monoclinic zirconium oxide (No. 14), nearest-neighbor F$_{\mathrm{i}}$–Nb$_{\mathrm{Zr}}$ pair, in the q = 0 charge state | r²SCAN | atoms-in-molecules (AIM) charge of one zirconium atom 4.6 Å from the defect's center 2.67 e
hafnium zirconate (No. 7), nearest-neighbor V$_{\mathrm{O}}$–Y$_{\mathrm{Zr}}$ pair, polar orthorhombic phase, Hf and Zr in alternate (001) planes, charge 0, spin 1/2, on the O site with 1 Hf and 2 Zr at a mean 2.11 Å, about C1 symmetry, nucleus: O with 2 Zr at 2.10 to 2.36 Å and 2 Hf at 2.17 to 2.20 Å, 2.2 Å from the atom with the most spin | DD-PBE0 on HSE06 geometries (remark: the sign means little, as η is near 1) | ¹⁷O NQCC -0.87 MHz
TaBr$_4$–Br bond-breaking step TaBr$_5$* → TaBr$_4$* + Br* on Al-terminated Al$_3$Ta(110) with 5.0 C$_2$H$_5$ nm⁻² preadsorbed, 1.4 nm² surface supercell | RPBE//rev-vdW-DF2 (remark: the layer rearranges into a higher form than its reference, and a lower one may exist; it binds differently on the clean surface) | transition-state destabilisation relative to the clean surface, both energies referenced to the gas (positive = less stable) 2.33 eV
amorphous mixed oxide of indium, gallium and zinc in the atomic proportions 2:1:3, nearest metal to an H on metal at an O vacancy holding one H (charge +1) | HSE06 on r²SCAN geometries (remark: such values missed their lab check; a learned potential made the glass) | arithmetic mean of the unsigned ⁷¹Ga quadrupole couplings C_Q (eQV_zz/h) at 4 such gallium sites 17.8 MHz | ⁷¹Ga QCC magnitude (C_Q), min. of 4 sites where the metal is Ga 10.0 MHz | largest magnitude of the ⁷¹Ga quadrupole coupling constant C_Q over 4 sites where the metal is Ga 28.6 MHz | standard deviation (1σ) of the magnitude of the ⁷¹Ga quadrupolar coupling constant C_Q over 4 sites where that atom is Ga 8.0 MHz
pristine α-Al$_2$O$_3$(1-102), etch step *AlCl2 + HCl(g) → *AlCl2-Cl + H (on 1 Cl) (HCl splitting its H-Cl bond; once the site has reacted with 2 HCl), 1.22 nm² supercell | HSE06-D3(BJ)//r²SCAN+rVV10 (remark: not checked against measurements; other bonds change too; the product isn't quite the equation's) | relative energy of the product (separated reactants = 0) -0.35 eV
the transition state of the gas-phase ligand exchange SiHCl2CH3 + Al(CH3)3 → SiHCl(CH3)2 + Al(CH3)2Cl, singlet path | ωB97X-D3(BJ) | incipient Al–Cl bond distance 2.26 Å | Mayer bond index for the forming Al-Cl bond 0.64
Ta substituting for Si at the (131) twin boundary in C54 TiSi2, 2.74 solute atoms per nm², with a the shortest axis and c the longest | LAK + Landauer transport (remark: the same calculation in r2SCAN missed its lab check on pure metals' clean boundaries; may not be converged) | solute-induced increase in specific grain boundary resistance 0.75 fΩ m² | resistance-area product 2.66 fΩ m² | R̄ 62.5 % | Landauer conductance per unit area 0.2352 ×10¹⁵ S/m²
adsorbed bismuth cluster of 3 atoms on clean RuO$_2$(110), most stable structure located, not reacted with the substrate | RPBE (remark: the same calculation in r2SCAN+rVV10 missed its lab check; the slab's magnetism may be an artefact) | energy per atom to break the cluster up completely into isolated adatoms on the surface 0.49 eV | adatom detachment energy (one atom, final state an isolated adatom) 0.38 eV | binding energy per atom relative to free atoms (positive = bound) 2.20 eV
protolysis reaction YCl$_3$(g) + HN(CH$_3$)$_2$(g) → Y(N(CH$_3$)$_2$)Cl$_2$(g) + HCl(g) | ωB97X-D3(BJ) | d(Y–N) of the new bond in the first product 2.09 Å | Mayer bond order (MBO) of the newly formed Y–N bond in the first product 1.00 | Hirshfeld stockholder charge on the first product's yttrium atom 0.85 e | length of the newly formed H–Cl bond in the second product 1.28 Å | second-product Mayer bond order for the newly created H–Cl bond 0.99
transition state for the gas-phase protolysis reaction Sn(CH$_3$)$_4$ + CH$_3$OH → Sn(CH$_3$O)(CH$_3$)$_3$ + CH$_4$, singlet pathway | ωB97X-D3(BJ) | r(Sn–C) for the bond being broken 2.52 Å | Sn-C Mayer bond order (breaking bond) 0.53 | r(H–O) for the bond being broken 1.17 Å | H-O Mayer bond order (breaking bond) 0.48 | incipient Sn–O bond distance 2.23 Å | Mayer bond index for the forming Sn-O bond 0.41
gas-phase dissociative ionization e⁻ + InMe2(OAc) → InMe2 + OAc⁺ (rearranged) + 2 e⁻ | CCSD(T)//ωB97X-D3(BJ) (remark: not checked against measurements) | 0 K thermochemical threshold energy 12.36 eV
nickel monoaluminide (No. 221), Re$_{\mathrm{Ni}}$, chemical-potential range limited by precipitation of the pure elements or by vacancies forming spontaneously, without other compounds as competing phases | r²SCAN (remark: not checked against measurements) | heat of solution of bulk rhenium at the Ni-rich limit 1.32 eV | heat of solution of bulk rhenium at the Al-rich limit 0.26 eV
MgZnSe$_2$ (No. 115), Pt$_{\mathrm{Zn}}$, chemically ordered alloy | r²SCAN+rVV10 with HSE06 band edges (remark: such peaks were too low in GaN) | luminescence band maximum for radiative capture of a hole by the defect with charge -1 1.01 eV
vacancy-compensated Gd-doped Pca2₁ HfO$_2$, Gd on 12.5% of cation sites and vacancies on 3.12% of O sites, (001)-oriented film at -2% epitaxial strain, biaxial, one Hf$_{28}$Gd$_4$O$_{62}$ special quasirandom structure, uniform switching in which polar layers become spacers and vice versa | r²SCAN (remark: the same calculation in r2SCAN+rVV10 missed its lab check; includes an atom's hop to another site; real films switch at far lower fields) | ideal coercive field from the steepest point of the switching energy profile, forward 11.1 MV/cm | E$_c$ (intrinsic, max. path slope, backward) 3.3 MV/cm
perovskite BaTiO3 with 1 C for Ti in 8 formula units, stress-free, space group R3m | r²SCAN+rVV10 (remark: not checked against measurements; functionals give different forms of the perovskite cell) | effective number of nearest neighbors around Ti 4.7 | Δr$_{max}$(Ti) from the ideal site 0.28 Å | average C–ligand bond length 1.291 Å | min. C bond length 1.291 Å | effective number of nearest neighbors around C 3 | Δr$_{max}$(C) from the ideal site 1.09 Å
dissociation of adsorbed WCl$_6$ into adsorbed WCl$_5$ and Cl on I-covered, Si-terminated tetragonal WSi$_2$(112) (4.8 I nm⁻²), 1.24 nm² surface supercell | harmonic transition-state theory on RPBE//rev-vdW-DF2 (remark: the saddle has no imaginary mode on a rigid slab; the layer rearranges into a higher form than its reference, and a lower one may exist; may be too fast, as any rise to the separated fragments isn't counted) | log10 of the reactive sticking probability at 300 °C, assuming no blocking by the layer -17.5